Simulation summary

Sc₇NiI₁₂ (R3̄) by HSE06 (remark: doubtful) -> computed largest spacing between adjacent energy levels near the Fermi level 1.042 eV
Cu₂Al₂Se₃Te (C2), substitutional silver on the copper site, doped with 25% silver by HSE06 -> cell parameter a 12.64 Å, unit-cell edge length b 5.811 Å, c lattice constant 5.848 Å, average distance from the impurity site to the 4 nearest atoms 2.654 Å, volume change per atom 3.072 %
SnGeO₄ (Cmmm), substitutional iron on the germanium site, 1 in every 8 substituted by PBEsol (remark: doubtful) -> ΔE_sub 1.67 eV
BaH2TeO2F4 (Pmn21), (100) surface, 12.3 Å film by PBEsol+D3(BJ) -> ionisation energy 6.91 eV
Cs2SnCl4Br2 (I4/mmm) by PET-MAD-S 1.6 (machine-learned potential) -> elastic tensor component C44 8.22 GPa, Hill-averaged Poisson ratio 0.273, speed of sound (longitudinal, polycrystalline) 2.285 km/s, vt (polycrystal) 1.276 km/s, elastic Debye temperature θD 131.3 K
ZrW4Mo5 (P4/mmm) by PBEsol -> volume 16.0 Å3/atom
SnAt₂ (P6₃mc), 2D sheet, 1 monolayer by PBEsol -> average electron effective mass 0.18 m_e
KRbCa2As2 (P4mm) by PBEsol+D3(BJ) -> volume 31.3 Å3/atom
HfZr₂Zn₃ (101) surface (P4/mmm), 12.4 Å slab by HSE06 (remark: doubtful: it includes the strain energy of another functional's geometry) -> γ_surf 2.01 J m-2
Cu₂CdGeTe₄ (I4̄2m), substitutional rhenium on the cadmium site, 1 in every 4 substituted by AM05 (remark: doubtful: it includes the strain energy of another functional's geometry) -> ΔE_sub 3.35 eV
Ag₂HgSiSe₂Te₂ (C2) by r2SCAN -> volume 28.8 Å3/atom
Ru2NiGeSi2 (P4/mmm), (110) surface, 8.4 Å film by BEEF-vdW -> computed electronic band gap 0.00 eV
LiLa2FeO6 (R-3), Mg substituting for Fe, 1 in 4 by PBEsol (remark: not the ground state) -> total magnetization of the cell 6.075 μ_B, maximum site-projected spin moment 2.193 μ_B
In₄GaAs₄Sb (Cm) by MACE-MPA-0+D3(BJ) (machine-learned potential) -> lowest zone-center optical phonon frequency (negative if imaginary) 40.72 cm⁻¹
CaMg2Cu4 (I4/mmm), (100) surface, 16.4 Å film by HSE06 -> electron work function 3.95 eV
Sn₃Ge₅ (Cm), substitutional aluminum on the tin site (site 3 of 3), 1 in every 12 substituted by vdW-DF3-opt2 (remark: doubtful: it includes the strain energy of another functional's geometry) -> ΔE_sub -0.07 eV